When the gas-phase dissociative ionization e⁻ + TaMe → Ta⁺ + CH3 + 2 e⁻ is calculated with PBE0-D3(BJ)//ωB97X-D3(BJ) (remark: not checked against measurements; an atom's spin-orbit lowering may be too small), the minimum energy thermochemically required for the reaction at 0 K is 9.93 eV. We ran transition-state theory on ωB97M-V//r²SCAN+rVV10 on the reaction [C2H3O2]* + Mo(C6H6)2 → [C2H3O2]Mo(C6H6)* + C6H6 at a full inhibitor layer of acetic acid (bound by AcOH + NH2* → C2H3O2* + NH3; 4.3 per nm²), less one molecule per cell, on amorphous Si3N4 with 4.3 NH2 and 4.3 NH per nm² (1.16 nm² cell, gas at 10 Pa) (remark: not checked against measurements; from a constrained structure, not a true saddle; its edge-sharing tetrahedra may be unusually reactive; one patch of a glass that a learned potential made; the slab has a lower form; the true top may be higher; with estimated vibrations) and found that its Arrhenius activation energy of the reaction from the adsorbed state at 250 °C is 0.75 eV and its log10[k(250 °C)/s⁻¹] for the adsorbed precursor state reacting is 5.0. We ran r²SCAN with semicore states on an O atom (bonded to 2 Ga and 1 Zn at 1.83 to 1.94 Å) in amorphous In-Ga-Zn oxide (In:Ga:Zn = 2:2:1) (defect-free, quenched sample 6) (remark: such values missed their lab check; a learned potential made the glass) and found that its oxygen-17 quadrupolar coupling C_Q is 5.65 MHz. We ran r²SCAN+rVV10 on SiMe3(NMe2) adsorbed on fluorinated bixbyite In2O3(111), with 3.4 bridging F per nm² (coverage 0.56 per nm², intact) and found that its surface deformation energy is 0.31 eV, its energy cost of distorting the adsorbate from its free geometry to its adsorbed geometry is 0.34 eV, its interaction energy of the deformed adsorbate and surface is -2.03 eV and its non-local dispersion part of the adsorption energy is -0.60 eV. When an O atom (bonded to 3 Ga; 2.81 Å from the defect) at interstitial H (charge -1; as H on metal; nearest metals Ga at 1.5 Å, Ga at 3.6 Å, Ga at 3.6 Å and Zn at 3.9 Å) in low-density a-InGaZnO$_{4}$ (ρ = 4.75 g/cm³) is calculated with LAK on r²SCAN geometries (remark: such values missed their lab check; a learned potential made the glass; usually not the lowest form at this charge), the oxygen-17 quadrupolar coupling C_Q is 5.21 MHz. We ran PBEsol on HSE06 geometries on the N$_{i}$ defect in alpha-quartz SiO$_{2}$ (charge -2, spin 1/2, about C1 symmetry, nucleus: Si with 4 O at 1.68 to 1.74 Å and 1 N at 1.76 Å, 1.76 Å from the atom with the most spin) (remark: this charge is never the stable one; the isotropic part lacks core polarization) and found that its isotropic ²⁹Si hyperfine parameter A$_{iso}$ is 27.8 MHz and its A$_{dip}$(²⁹Si) (A∥ = A$_{iso}$ + 2A_dip) is -3.11 MHz. We ran DLPNO-CCSD(T)/CBS//B3LYP-D4 plus ωB97M-V/SMD solvation on H$_{2}$O + Ga(OH)$_{2}$(OGaF$_{2}$(H$_{2}$O))(H$_{2}$O) → GaF$_{2}$(OH)(H$_{2}$O) + Ga(OH)$_{3}$(H$_{2}$O) in aqueous solution (undissociated molecules at 1 mol/L in pure water, no explicit solvent) (remark: checked against only a few measurements) and found that its Gibbs free energy change for the reaction at 25 °C is 32.5 kJ mol⁻¹. When the aqueous cleavage of the Ge-H bond of GeH(GeH3)2-H (a cluster model of germanium) by water (helped by H3PO4) (3 further explicit waters, etchant at 1 mol/L, direct path with no adduct) is calculated with ωB97M-V/C-PCM//B3LYP-D4 (remark: this method missed its lab check; a structure keeps a stray imaginary mode), the reactant-complex free energy at 25 °C, referenced to the free reactants is 41.4 kJ mol⁻¹. We ran DFT (r2SCAN) on the Σ = 25 (710) symmetric tilt boundary with a [001] tilt axis in fcc Al (remark: not checked against measurements) and found that its separation energy is 1.64 J/m². When an O atom (bonded to 5 In; to 4 In without the defect; 2.43 Å from the defect) at an O vacancy (charge +2; the missing O was bonded to 3 In; nearest metals In at 1.7 Å, In at 2.3 Å, In at 2.4 Å, In at 3.1 Å and In at 3.3 Å) in amorphous 10:1:1 indium-gallium-zinc oxide is calculated with LAK on r²SCAN geometries (remark: such values missed their lab check; a learned potential made the glass; includes a lasting rearrangement of the glass), the oxygen-17 quadrupolar coupling C_Q is -1.29 MHz. When the reaction N2H4 → NHNH2* + H* (dissociative adsorption) on bare Si(100), with buckled dimers (p(2×2)) (1.18 nm² cell) is calculated with transition-state theory on r²SCAN+rVV10 (remark: this method missed its lab check on barriers), the log_10 k(100 °C) for barrier crossing by the adsorbed reactant (k in s⁻¹) is 3.8, the log_10 k(200 °C) for barrier crossing by the adsorbed reactant (k in s⁻¹) is 5.7, the log_10 k(300 °C) for barrier crossing by the adsorbed reactant (k in s⁻¹) is 6.9 and the log_10 k(400 °C) for barrier crossing by the adsorbed reactant (k in s⁻¹) is 7.7. We ran a collision-limit estimate on CCSD(T)//PBE0-D3(BJ) on the gas-phase reaction BMe(OH)2 → BMe(OH) + OH (remark: not checked against measurements) and found that its upper limit of log10 k∞ (k∞ in s⁻¹) at 200 °C is -49.3, its upper limit of log10 k∞ (k∞ in s⁻¹) at 300 °C is -37.5 and its upper limit of log10 k∞ (k∞ in s⁻¹) at 400 °C is -29.2. When O at the [1$\bar{1}$0] Σ19 (116) symmetric tilt grain boundary in bcc Mo (one solute atom per 0.61 nm²) is calculated with RPBE (remark: only its sign in r2SCAN was checked against measurements), the ΔW$_{sep}$ per solute atom (Rice-Wang), solute at the most stable site of either fracture surface, negative for embrittlement is -1.52 eV. When a surface O atom (bonded to 3 Ir, and to Zr of the adsorbate; 0.2 Å above the adsorbate-free surface's top heavy atom) beside intact adsorbed ZrCp(NMe2)3 on Ir(111), with a quarter layer of O in fcc hollows (2×2) (coverage 0.98 per nm²) is calculated with r²SCAN ΔSCF on r²SCAN+rVV10 geometries (remark: its lab check passed, but had no case like this), the E$_{B}$(O 1s) (E$_{F}$ = 0, calibrated to one experimental line) is 530.15 eV. We ran DFT (PBEsol) on ML CuInP$_{2}$S$_{6}$ (CuInP$_{2}$S$_{6}$ prototype) (at -2% biaxial strain, relaxed from a polar start, dipole pointing up) (remark: the same calculation in r2SCAN+rVV10 missed its lab check) and found that its height of the mobile cation above the layer's middle is 1.378 Å. We ran optB88-vdW//rev-vdW-DF2 on the decomposition of adsorbed RhCl to Rh and Cl adatoms on Rh(211) precovered with 23.4 × 10¹⁴ Si atoms/cm² (1.07 nm² cell) (remark: the same calculation in rev-vdW-DF2 missed its lab check on clean surfaces' barriers; the surface itself rearranges; the layer rearranges into a lower form than its reference; an adsorbed state may be short-lived; the layer has a lower arrangement that the search missed; only an estimate, as no saddle converged; a reactant or product has no intact minimum; the top lies below the separated reactants or products) and found that its reverse barrier referenced to the products adsorbed separately is -0.53 eV. We ran r²SCAN ΔSCF on r²SCAN+rVV10 geometries on an N atom (bonded to 2 C and Zr; accepting an H bond from O) of intact adsorbed Zr(NMe2)4 on a-HfO$_{2}$ (6.7 OH/nm²) (coverage 0.84 per nm²) (remark: not checked against measurements; one small patch, and a learned potential made the glass; at best metastable, as a reacted form is lower; a bond of the surface opens) and found that its N 1s core-level shift relative to N bonded to 2 C and Zr in gas-phase Zr(NMe2)4 is -0.25 eV, its initial-state effect on the N 1s XPS shift from N bound to 2 C and Zr in the free Zr(NMe2)4 molecule is 0.61 eV and its final-state (screening) part of the N 1s shift (relative to N bonded to 2 C and Zr in gaseous Zr(NMe2)4) is -0.86 eV. We ran LAK on r²SCAN geometries on SiGe (F-43m) with Al on 6.25% of the Ge sites (1.5×10²¹ cm⁻³) (ordered alloy, periodic array of neutral dopants, at the undoped r2SCAN lattice, no spin-orbit coupling) (remark: not checked against measurements) and found that its band velocity renormalization v/v$_{undoped}$ at the Fermi surface (corrected for Brillouin-zone folding) is 0.98, its fraction of spectral weight remaining in the unfolded band at the Fermi surface (FS) is 83 %, its fraction of the band's weight on aluminum at the Fermi surface is 5.2 % and its pre-doping band weight on the replaced atom at E$_{F}$ is 3.6 %. When the aqueous cleavage of the Si-Si bond of SiH2(OH)-SiH2CH3 (a cluster model of carbon-doped silicon) by HF (3 further explicit waters, etchant at 1 mol/L, associative path) is calculated with ωB97M-V/SMD//B3LYP-D4 (remark: this method missed its lab check), the Gibbs energy of activation at 25 °C taken as the largest increase from the reactants or any preceding minimum is 103.1 kJ mol⁻¹, the log10(k$_{Eyring}$/s⁻¹) per bond at 25 °C with 1 mol/L etchant is -5.3 and the common logarithm of the per-bond second-order rate constant k$_{2}$ in L mol⁻¹ s⁻¹ (Eyring theory, 25 °C, infinite dilution) is -5.3. When hydrogen at an interstitial site near the junction of monoclinic-phase HfO$_{2}$(001) and amorphous SiO$_{2}$ (4.7 Å into the monoclinic HfO2 from interface 1, bonded to 1 O at charge +1, bonded to 3 Hf at charge -1) is calculated with hybrid DFT (HSE06) (remark: one site in one model; shallow levels aren't counted), the stable charge state with the Fermi level at the VBM of monoclinic HfO$_{2}$ is 1 e and the stable charge with the Fermi level at the CBM of monoclinic HfO$_{2}$ is -1 e. We ran r²SCAN+rVV10 on the reaction Mo(PhEt)2 → Mo(PhEt)* + PhEt (Mo(PhEt)2 = bis(ethylbenzene)molybdenum) on hydroxylated monoclinic ZrO2(-111), with 4.5 bridging OH per nm² (1.33 nm² cell) and found that its Bader charge of the reacting O atom at the transition state is -1.30 e and its Bader charge of the reacting Mo atom at the transition state is 1.12 e. We ran DFT (r2SCAN) on the (100) surface of MoSi2 (space group I4/mmm) (C11b structure, 16.0 Å slab, with a stepped cut in a cell of 3.20 × 15.63 Å, for the Si atom 1.44 Å below the outermost atom) and found that its Bader charge is -0.01 e and its d$_{min}$(Si-Si) is 2.496 Å. When F_i defect in amorphous Ga-Zn oxide, cation ratio Ga:Zn = 1:5 (at a site where it rests at charge -1 as a fluoride ion, with F bonded to Zn at 2.09 Å, Zn at 2.20 Å, Zn at 2.31 Å, Zn at 2.42 Å, Fermi level at the conduction band minimum, against ½F2) is calculated with hybrid DFT (HSE06) (remark: a learned potential made the glass; not checked against measurements; one site in one model), the formation energy of the defect in the -1 charge state is -3.63 eV. We ran r²SCAN on r²SCAN+rVV10 geometries on a surface Co atom (bonded to 9 Co, and to Ga of the adsorbate; level with the adsorbate-free surface's top heavy atom; one of 3 alike) beside reacted GaEt3 (split into C4H10Ga (on Co) and C2H5 (on Co)) on clean Co(0001) (coverage 1.19 per nm²) (remark: other products may be lower) and found that its ground-state QTAIM charge of Co is -0.07 e, its final-state partial charge on Co from Bader analysis, including the charge of the core hole is -0.16 e, its local spin magnetic moment on Co in the ground state is 1.79 μ_B and its local spin moment m$_{s}$(Co) with the core hole present is 0.48 μ_B.